Simulation summary

K3CaMg2H9 [P-3m1] by HSE -> computed E_g (direct) 4.35 eV, computed band gap including spin-orbit coupling 4.33 eV
AlF3 [Im-3] by HSE -> computed E_g (direct) 10.41 eV, computed band gap including spin-orbit coupling 10.41 eV [experimental value: AlF3 (R-3c): band gap = 11.0 eV (approximate value)]
Rb3Pu2ZrSe6 [C2/m] by HSE -> computed E_g (direct) 0.26 eV
Fr4ZnAs2 [R-3m] by HSE -> computed E_g (direct) 1.24 eV, computed band gap including spin-orbit coupling 0.87 eV, computed minimum direct band gap with spin-orbit coupling 1.12 eV
trimagnesium diantimonide (Mg3Sb2) [C2/m] by HSE -> computed E_g (direct) 1.35 eV, computed band gap including spin-orbit coupling 0.73 eV, computed minimum direct band gap with spin-orbit coupling 1.31 eV [experimental value: Mg3Sb2 (hexagonal, P-3m1): band gap = 0.82 eV]
SrYF5 [C2/c] by HSE -> computed E_g (direct) 9.49 eV, computed band gap including spin-orbit coupling 9.49 eV
SnV2WO8 [Cmmm] by HSE -> computed E_g (direct) 1.21 eV, computed band gap including spin-orbit coupling 1.20 eV
IrP3O9 [P-1] by HSE -> computed E_g (direct) 4.27 eV, computed band gap including spin-orbit coupling 4.10 eV, computed minimum direct band gap with spin-orbit coupling 4.16 eV
PrPS [Pnma] by HSE (remark: 4f levels left out) -> computed E_g (direct) 1.24 eV
Li3TaSeS3 [R3m] by HSE -> computed E_g (direct) 4.25 eV, computed band gap including spin-orbit coupling 3.90 eV, computed minimum direct band gap with spin-orbit coupling 4.20 eV
La4V5Si4O22 [P-1] by HSE -> computed E_g (direct) 1.33 eV
Li4CaB10O16(OH)4 [Pnc2] by HSE -> computed E_g (direct) 6.85 eV, computed band gap including spin-orbit coupling 6.85 eV
Pb2TmPaS6 [R3] by r²SCAN+rVV10 (remark: 4f levels left out) -> computed E_g (direct) 1.86 eV, computed band gap including spin-orbit coupling 1.51 eV, computed minimum direct band gap with spin-orbit coupling 1.60 eV
RaGa(BO3)F2 [P63/m] by r²SCAN -> computed E_g (direct) 6.06 eV, computed band gap including spin-orbit coupling 5.69 eV
Na2AcPuSe4 [P2/m] by HSE -> computed E_g (direct) 2.25 eV
HoYCu2O4 [P-3m1] by r²SCAN (remark: 4f levels left out) -> computed E_g (direct) 3.02 eV
SnVBr4 [P2/m] by HSE -> computed E_g (direct) 2.69 eV, computed band gap including spin-orbit coupling 2.65 eV
Na(N2H4)2(BH4) [Cc] by HSE -> computed E_g (direct) 6.80 eV, computed band gap including spin-orbit coupling 6.78 eV
K2TlF5 [Pnma] by r²SCAN -> computed E_g (direct) 3.90 eV, computed band gap including spin-orbit coupling 3.89 eV
tin sesquiselenide (Sn2Se3) [Cc] by r²SCAN+rVV10 -> computed E_g (direct) 1.18 eV, computed band gap including spin-orbit coupling 0.89 eV
LiInPaCl6 [P-31c] by HSE -> computed E_g (direct) 3.40 eV
Na2HfWO6 [R-3] by HSE -> computed E_g (direct) 3.92 eV, computed band gap including spin-orbit coupling 3.78 eV, computed minimum direct band gap with spin-orbit coupling 3.80 eV
Tl2PuO2F4 [C2/m] by HSE -> computed E_g (direct) 3.27 eV
Na3In3SnS8 [R-3m] by r²SCAN -> computed E_g (direct) 2.06 eV, computed band gap including spin-orbit coupling 1.93 eV